Computed values

With r2SCAN meta-GGA, we obtain for the (10-17) surface of CaBiO3 (R3) (ending in CaO over O, from the bulk band edges) a VBM depth below vacuum of 5.59 eV. With HSE06 hybrid DFT, we obtain for the GaAl3N4(10-1) surface (#8) (top layer GaAlN2, then Al2N2, from the bulk band edges) a VBM depth below vacuum of 6.60 eV. With HSE06 hybrid DFT, we obtain for the Np(P2S6)2(101) surface (#88) (top layer 2 S, then S and P, from the bulk band edges) a VBM depth below vacuum of 7.26 eV. Calculations on the (001) surface of Ag2F5 (P-1) (ending in F over F and F, from the bulk band edges) with r2SCAN meta-GGA yield a VBM depth below vacuum of 9.07 eV. With r2SCAN+U, we obtain for the Na2TiCl4(010) surface (#55) (top layer Na, then Cl, from the bulk band edges) a VBM depth below vacuum of 4.70 eV. With r2SCAN+rVV10, we obtain for the Cu2InGaTe4(110) surface (#82) (top layer CuInTe2, then Te, from the bulk band edges) a VBM depth below vacuum of 4.78 eV. Calculations on the antifluorite Be2C(110) surface (top layer half a layer of Be2C, then Be2C, from the bulk band edges) with HSE06 hybrid DFT yield a VBM depth below vacuum of 4.71 eV. Calculations on the Ba3ScBi3(100) surface (#14) (top layer BaBi, then Ba, from the bulk band edges) with HSE06 hybrid DFT yield a VBM depth below vacuum of 3.82 eV. With r2SCAN+rVV10, we obtain for the (100) surface of BaCu2SnSe4 (Ama2) (ending in half a plane of Ba over Se, from the bulk band edges) a VBM depth below vacuum of 3.74 eV. With r2SCAN+rVV10, we obtain for the AlNb4Te4Se4(311) surface (#216) (top layer Nb, then Se, Se (out of TeSe2) and Nb, from the bulk band edges) a VBM depth below vacuum of 4.51 eV. Calculations on the Na2CrO4·4H2O(001) surface (#14) (top layer half a layer of Na, then H, O, O, H, NaOH, O2H2, OH, H, H, 2 O, Cr, Cr, 2 O, H, H, OH, O2H2, NaOH, H, O, O, H, 2 Na and H, from the bulk band edges) with HSE06 hybrid DFT yield a VBM depth below vacuum of 7.35 eV. Calculations on the (10-10) surface of Sr3Te2Se (P-3m1) (ending in Sr (out of SrTe) over Te (out of SrTe) and SrSe, from the bulk band edges) with HSE06 hybrid DFT yield a VBM depth below vacuum of 3.20 eV. Calculations on the (101) surface of SmSF (P4/nmm) (ending in S over F, from the bulk band edges) with r2SCAN meta-GGA (remark: 4f levels left out) yield a VBM depth below vacuum of 6.32 eV. With r2SCAN+U, we obtain for the MnSc2SnO6(01-12) surface (#146) (top layer O, then O and 2 Sc, from the bulk band edges) a VBM depth below vacuum of 4.70 eV. Calculations on the ScWN3(11-20) surface (#161) (top layer half a layer of N, then half a layer of N and N, from the bulk band edges) with r2SCAN meta-GGA yield a VBM depth below vacuum of 6.46 eV. With r2SCAN meta-GGA, we obtain for the (01-1) surface of TiNbSbO6 (P-1) (ending in O (out of NbO) over O, O, Nb (out of NbO) and Sb, from the bulk band edges) a VBM depth below vacuum of 7.61 eV. With HSE06 hybrid DFT, we obtain for the Ba3AgUS6(01-12) surface (#167) (top layer half a layer of BaAg, then S, from the bulk band edges) a VBM depth below vacuum of 4.20 eV. With r2SCAN meta-GGA, we obtain for the La3AlCrS7(100) surface (#4) (top layer La, then LaS2, from the bulk band edges) a VBM depth below vacuum of 3.01 eV. With HSE06 hybrid DFT, we obtain for the ZnAlPSe(01-18) surface (#160) (top layer ZnAlPSe, then ZnAlPSe, from the bulk band edges) a VBM depth below vacuum of 6.37 eV. With r2SCAN+rVV10, we obtain for the α-HIO3(101) surface (top layer O, then O, from the bulk band edges) a VBM depth below vacuum of 7.58 eV. With HSE06 hybrid DFT, we obtain for the (001) surface of YSnF7 (P21) (ending in F over 2 F, from the bulk band edges) a VBM depth below vacuum of 12.07 eV. Calculations on the (100) surface of cubic SrHfO3 (Pm-3m) (ending in HfO2 over SrO, from the bulk band edges) with r2SCAN meta-GGA yield a VBM depth below vacuum of 5.24 eV. With HSE06 hybrid DFT, we obtain for the Ca5CuO6(10-1) surface (#12) (top layer O, then Ca5CuO4, from the bulk band edges) a VBM depth below vacuum of 4.71 eV. Calculations on the Tl2CO3(001) surface (#12) (top layer O, then Tl, from the bulk band edges) with r2SCAN+rVV10 yield a VBM depth below vacuum of 5.88 eV. With HSE06 hybrid DFT, we obtain for the (10-10) surface of CaAgSb (P63mc) (ending in AgSb over 2 Ca, from the bulk band edges) a VBM depth below vacuum of 4.18 eV. With r2SCAN meta-GGA, we obtain for the Sr14Al8Ge3(01-12) surface (#148) (top layer Al, then Sr, from the bulk band edges) a VBM depth below vacuum of 2.64 eV. With HSE06 hybrid DFT, we obtain for the ZnSe2O5(010) surface (#15) (top layer 2 O, then ZnO, from the bulk band edges) a VBM depth below vacuum of 7.96 eV. With HSE06 hybrid DFT, we obtain for the (010) surface of Al2TiO5 (Cmc21) (ending in O (out of AlO2) over Ti, O, O, Al, AlO (out of AlO2) and 2 O, from the bulk band edges) a VBM depth below vacuum of 10.36 eV. Calculations on the La2Si3O9(100) surface (#12) (top layer O, then LaO, from the bulk band edges) with HSE06 hybrid DFT yield a VBM depth below vacuum of 7.12 eV. With r2SCAN meta-GGA, we obtain for the (103) surface of Cu2BeSnSe4 (I-4) (ending in Se over Be, from the bulk band edges) a VBM depth below vacuum of 5.48 eV. With r2SCAN meta-GGA, we obtain for the Cd2Si(P2O7)2(100) surface (#15) (top layer Cd, then O, from the bulk band edges) a VBM depth below vacuum of 7.49 eV. With HSE06 hybrid DFT, we obtain for the Ag2InBSe4(110) surface (#82) (top layer Se, then AgIn, from the bulk band edges) a VBM depth below vacuum of 5.88 eV.